r2SCAN+rVV10 gives the removal of one surface atom as SiCl2(g) on silicon (110) surface, fully hydrogen-terminated with one H per top Si atom, after adsorbing 4.8 HCl per nm² (1.25 nm² cell) (remark: not checked against measurements; a rebuilt layer, which a real surface needn't reach; an upper bound) an E_removal (easiest site found, any ligands from the surface) of 1.96 eV.